First-principles data

Task: estimate the GGA-PBEsol result for Ta$_2$Mn$_2$Cr$_3$Ru (Pmmm, orthorhombic) (remark: doubtful).
Answer: N(E) within ~0.2 eV of E$_F$ 0.691 states/eV per atom, spin polarization near E$_F$ 50.37 %, shear modulus (VRH average) 108.8 GPa, Hill-averaged Young's modulus 276.7 GPa, largest local spin magnetic moment μ$_{spin}$ 2.882 Bohr magnetons and Poisson's ratio (Hill) 0.271

Q: What does MACE-MPA-0 (machine-learned potential) give for MgZn$_2$SSe$_2$ (Imm2, orthorhombic)?
A: The formation enthalpy is -0.93 eV/atom.

Q: What does MS-B86bl give for TaPtSe$_4$ (P-3m1, trigonal) (P-3m1 order with 50% unlike pairs) (remark: doubtful: the cell's symmetry or starting geometry may have kept it from a lower structure)?
A: The N(E) within ~0.4 eV of E$_F$ is 0.434 states/eV per atom.

Task: estimate the r²SCAN result for CdPb$_2$ZnO$_4$ (Imm2, orthorhombic).
Answer: distance from Pb to its farthest first-shell neighbor 2.361 Å